CaHfTiPt<sub>2</sub> (#119)
functional: r²SCAN
modulus of rigidity (G): 40.2 GPa
Young modulus: 108 GPa
Poisson coefficient: 0.35
D<sub>calc</sub>: 10.2 g/cc
K: 120 GPa
Ranganathan–Ostoja-Starzewski anisotropy index: 0.14

La<sub>2</sub>Ni<sub>4</sub>GaSn<sub>3</sub> (#115)
functional: r²SCAN
width of the photon-energy range with hyperbolic dispersion: 0.00 eV
mean interband ε″ (800–2500 nm): 26

Cu<sub>3</sub>InTiTe<sub>4</sub> (#11)
functional: r2SCAN+rVV10
m*<sub>DOS</sub> (electrons): 0.89 m_e
conduction-band effective DOS at 300 K: 2.1e+19 cm^-3
energy separation to the next conduction band: 0.13 eV
hole effective mass m<sub>p</sub>*: 0.58 m_e
effective hole mass for density of states calculations: 1.1 m_e
effective DOS N<sub>v</sub> (T = 300 K): 3e+19 cm^-3

Mn<sub>2</sub>SbAs (#187)
functional: r²SCAN
average volume of manganese atoms by Bader partitioning: 12.7 Å³
average volume of antimony atoms by Bader partitioning: 28.2 Å³
average volume of arsenic atoms by Bader partitioning: 24.9 Å³

Tl<sub>2</sub>U<sub>3</sub>O<sub>8</sub>(IO<sub>3</sub>)<sub>4</sub> (#2)
functional: r²SCAN
electron effective mass along a: 13 m_e

Au<sub>7</sub>Sn<sub>5</sub> (#2)
functional: r²SCAN
plasma frequency: 6.44 eV
√⟨v_F²⟩: 9.88 ×10⁵ m/s
ρ<sub>0λ</sub> product: 12.4 ×10⁻¹⁶ Ω m²
lowest free-carrier plasma energy: 5.60 eV
highest plasma frequency ω<sub>p</sub> in any direction: 6.94 eV
ρ<sub>0λ</sub> along the best axis: 10.9 ×10⁻¹⁶ Ω m²

Mn6Sn2CN (P4/mmm)
functional: r²SCAN
remark: metallic, and in good metals electrons carry most of the heat
B/G ratio: 1.62
speed of longitudinal sound waves: 5.04 km/s
speed of sound (transverse waves): 2.94 km/s
Debye velocity: 3.26 km/s
Debye temperature: 404 K
amorphous limit of the lattice thermal conductivity: 1.1 W m⁻¹ K⁻¹

Ca<sub>2</sub>AgPuO<sub>6</sub> (#12)
functional: r2SCAN+U
occupation n_4d per Ag atom: 9.7
mean energy of the filled silver 4d states measured from the valence band edge: -2.62 eV
occupation n_6d per Pu atom: 1.7
mean energy of the filled plutonium 6d states measured from the valence band edge: -4.63 eV
occupation n_5f per Pu atom: 4.7
mean energy of the filled plutonium 5f states measured from the valence band edge: -2.98 eV